First-principles data

[r2SCAN+rVV10] Na6Sn2Se7 (C2/c): theoretical density = 3.75 g/cc, decomposition energy (negative if stable) = 17 meV per atom, cohesion energy = 3.19 eV per atom; vs measured: Na6Sn2Se7 (monoclinic): density 3.71 g/cm³ (single crystal, experimental density)
[r2SCAN+rVV10] sodium zirconium fluoride (Na5Zr2F13) (#12): theoretical density = 3.48 g/cc, decomposition energy (negative if stable) = -12 meV per atom, cohesion energy = 5.07 eV per atom
[DFT-r2SCAN] Pd5Zn2Al intermetallic (#55): theoretical density = 10.05 g/cc, decomposition energy (negative if stable) = -8 meV per atom, cohesion energy = 4.03 eV per atom, DOS at EF = 0.25 per eV per atom
[DFT-r2SCAN] bismuth manganese tin oxide (Bi16MnSn15O56) (#2): theoretical density = 8.36 g/cc, decomposition energy (negative if stable) = 17 meV per atom, cohesion energy = 4.44 eV per atom
[r2SCAN+rVV10] lanthanum tin silicide (La3SnSi) (#140): theoretical density = 6.21 g/cc, decomposition energy (negative if stable) = 51 meV per atom, cohesion energy = 4.96 eV per atom, DOS at EF = 0.64 per eV per atom
[r2SCAN+rVV10] (H3O)4HfOsF12 (P-1): theoretical density = 3.80 g/cc, decomposition energy (negative if stable) = 35 meV per atom, cohesion energy = 4.07 eV per atom
[DFT-r2SCAN] La3Pd4Zn4 intermetallic (#71): theoretical density = 8.14 g/cc, decomposition energy (negative if stable) = -10 meV per atom, cohesion energy = 3.82 eV per atom, DOS at EF = 0.49 per eV per atom
[DFT-r2SCAN] Mg2Au3Ga intermetallic (#164): theoretical density = 11.43 g/cc, decomposition energy (negative if stable) = 47 meV per atom, cohesion energy = 3.20 eV per atom, DOS at EF = 0.25 per eV per atom
[DFT-r2SCAN] CrPt2 intermetallic (#139), no spin: theoretical density = 17.53 g/cc, cohesion energy = 5.09 eV per atom, DOS at EF = 0.867 per eV per atom
[DFT-PBEsol] FeCo7 intermetallic (#229): theoretical density = 9.12 g/cc, decomposition energy (negative if stable) = 88 meV per atom, DOS at EF = 1.45 per eV per atom
[DFT-r2SCAN] scandium gallium carbide (Sc3GaC) (#221): theoretical density = 4.04 g/cc, decomposition energy (negative if stable) = -154 meV per atom, cohesion energy = 5.29 eV per atom, DOS at EF = 0.07 per eV per atom
[r2SCAN+rVV10] platinum tin selenide (Pt2SnSe3) (#164): theoretical density = 9.78 g/cc, decomposition energy (negative if stable) = 118 meV per atom, cohesion energy = 4.40 eV per atom, DOS at EF = 0.48 per eV per atom